Calculated properties

| compound | symmetry | system | functional | result |
|---|---|---|---|---|
| Ta2Ca2BaO8 | No. 160 | - | GGA-PBEsol | volume 15.4 Å³/atom |
| Zr2SSe2Te | No. 6 | ε_[001] = +0.8%, uniaxial | LDA | volume 24.8 Å³/atom |
| Tl2LaCsI6 | No. 146 | - | SCAN | hole mass (harmonic mean over directions) 1.089 m_e |
| Ni3PtSe6 | No. 146 | - | GGA-PBEsol | bulk modulus 115 GPa |